Calculated properties

I2 stacking fault on (0001) in a random wurtzite Ga0.833Al0.167N alloy, in the absence of segregation
functional: r²SCAN
excess volume of the fault per unit area: 0.014 Å

cubic Al (Fm$\bar{3}$m), hexagonal stacking band of 4 layers on (111), for the two interfaces together
functional: r²SCAN
remark: rough
normal displacement across the fault (positive for expansion): 0.10 Å